## one Ti atom replacing Zr in the TiN(111)/o-Hf0.5Zr0.5O2/TiN(111) structure with 5.6 added O per nm², interface 2, 3.0 Å from the electrode's outer plane, site bound to 6 O, 6.3×10¹³ /cm²
r²SCAN results
remark: one site in one model
change in the electrode's Bader electron count caused by the defect: -0.39
distance from the Ti atom to its nearest bonded neighbour, O: 1.900 angstrom
Bader charge on Ti: 1.99 e

## A-La2O3, substitutional N on the O site adjacent to substitutional N on the O site, charge +4, 4-fold O site, Ci symmetry slightly distorted from C_2h
RPBE at r2SCAN's lattice results
N–N bond length at the defect: 1.128 angstrom

## ZnF2(110) slab with one more ZnF2 unit, reaction Zn* + F* + SiBr4(g) → ZnBr* + SiFBr3(g) at the added Zn atom (originally bonded to 5 F), periodic surface cell, 1.65 nm² in area
RPBE//r2SCAN+rVV10 results
remark: not checked against measurements
energy of reaction for ligand uptake: -0.93 eV

## amorphous phase of GeSe, one H2O molecule, at the bottleneck of one simulation cell, centered 1.98 Å from the nearest atom of the unperturbed glass, shortest guest–host contact H···Se 2.06 Å
transition-state theory on r2SCAN+rVV10 results
remark: not checked against measurements; a learned potential made the glass; may hold only below about 10^4 Pa; a lower path may be missing; uncertain by an order of magnitude or more; a real film may be far more permeable
log₁₀ gas permeability in mol·m/(m²·s·Pa), that cell, dilute limit, 25 °C: -26.6